β-Si3N4 in P63/m, Ti on Si's site next to a vacancy of N, on the N site with 3 Si neighbours at a mean 1.73 Å, net spin 0 μB at charge +1 and 1 μB at charge 0 | HISS (remark: such values missed their lab check) | vertical PL energy, conduction band electron captured by the defect at q = +1 3.62 eV | E_opt (vertical), electron photoionization to the conduction band from charge 0 5.29 eV | vertical photoluminescence energy for hole capture at charge 0 1.33 eV | vertical valence-band-to-defect transition energy, initial charge +1 3.00 eV
dissociation of adsorbed SiH₃Cl into adsorbed SiH₃ and Cl on Co/Si-terminated CoSi(100) at a preadsorbed Si coverage of 13.7 nm⁻², simulation cell of 1.17 nm² in the surface plane | RPBE//rev-vdW-DF2 (remark: not checked against measurements) | reaction energy relative to isolated adsorbed species, without coadsorbate interactions -1.34 eV
O interstitial near the SiO₂/Si(001) interface (model 2), 5.7 Å into the amorphous SiO2 from interface 2, bonded to 1 O + 1 Si at charge 0, bonded to 2 Si at charge -2, Fermi level at the VBM of Si, against O2 molecules | r2SCAN meta-GGA (remark: one site in one model; not checked against measurements) | defect formation energy E_f for q = 0 1.58 eV | defect formation energy E_f for q = -1 2.04 eV | defect formation energy E_f for q = -2 2.12 eV
gas-phase reaction Si(CH₃)₂(OH)₂ + H₂O → Si(CH₃)(OH)₃ + CH₄ | ωB97X-D3(BJ) | S(products) − S(reactants) at 298 K and 1 bar -0.8 J/(mol K) | ΔZPVE from reactants to products 1.8 kJ/mol
zircon (ZrSiO₄), substitutional vanadium impurity at the Zr site, using elemental reference phases for the atomic chemical potentials | r2SCAN with HSE06 band edges (remark: not checked against measurements) | formation energy with the Fermi level at midgap 5.17 eV | stable charge state q at midgap EF -1 e
a-InGaZnO (In:Ga:Zn = 2:1:1), O atom (bonded to 3 In and 1 Ga; 2.61 Å from the defect) at an O vacancy holding one H (charge +1; as H on metal; the missing O was bonded to 1 In, 2 Ga and 1 Zn; nearest metals Ga at 1.8 Å, Zn at 1.8 Å, In at 2.2 Å, Ga at 2.9 Å and In at 3.7 Å) | r2SCAN meta-GGA (remark: such values missed their lab check; a learned potential made the glass; the sign means little, as η is near 1) | NQCC C_Q for ¹⁷O 1.67 MHz | asymmetry ηQ of the quadrupole coupling tensor 0.90
oxygen outdiffusion at the ruthenium (101̄0) surface, 1.4 O/nm², most stable site at 2.15–4.3 Å depth → most stable site at depth ≤ 2.15 Å | r2SCAN+rVV10 on rescaled rev-vdW-DF2 geometries (remark: not checked against measurements; not the effective barrier, as the route passes a lower minimum that would trap the atom) | saddle-point energy relative to the initial site, ZPE not included 1.57 eV
Si-C bond oxidation of the low-k SiCOH model cluster Si(OH)₂F-CH₃ by aqueous H₂O₂/F⁻, 3 additional explicit water molecules, 1 M preassociated etchant, stepwise oxidation | DLPNO-CCSD(T)/CBS//B3LYP-D4 plus ωB97M-V/SMD solvation (remark: this method missed its lab check) | overall free-energy barrier ΔG‡ (25 °C, largest climb from the reactants or any earlier minimum) 136.4 kJ/mol | decadic logarithm of the Eyring–Polanyi rate per bond in s⁻¹ at 25 °C with the pre-formed etchant complex at 1 mol dm⁻³ -11.1
surface reaction SiHCl₃* → SiCl₃* + H* on silicon-terminated NbSi₂(101̄2) precovered with 3.9 CH₃O/nm², simulation cell of 1.53 nm² in the surface plane | harmonic transition-state theory on r2SCAN+rVV10//rev-vdW-DF2 (remark: the same calculation in rev-vdW-DF2 missed its lab check on clean surfaces' barriers; the saddle is mainly another motion than the bond's breaking; may be too fast, as any rise to the separated fragments isn't counted) | log10 of the unblocked reaction probability per gas-surface encounter at 300 °C (no blocking by the layer) -2.2
W in Im-3m, step along [010] on the (100) surface, unreconstructed, one layer high, from the vicinal (901) surface with terraces 14.2 Å wide | DFT (PBEsol) (remark: rough, as it depends on the slab's thickness; such dipoles came out smaller than the few measured ones) | step-induced dipole moment μ per edge repeat (μ > 0 lowers the work function) 0.041 D
outward migration of nitrogen at the Si/Ti-terminated (0001) surface of Ti₅Si₃, 2.1 N/nm², subsurface (≤ 2.15 Å deep) → surface, most stable site of each | RPBE on rescaled rev-vdW-DF2 geometries (remark: not checked against measurements) | zero-point-exclusive overall barrier height 1.97 eV
monoclinic Ga₂O₃, substitutional Nb impurity at the Ga site, charge +1, spin 1/2, on the Ga site with 6 O at a mean 2.00 Å, about Cs symmetry, nucleus: Nb with 6 O at 1.97 to 2.14 Å, part of the defect and with the most spin | r2SCAN on HSE06 geometries | ∫(ρ↑ − ρ↓) dV over the atom's Voronoi cell 0.772 electrons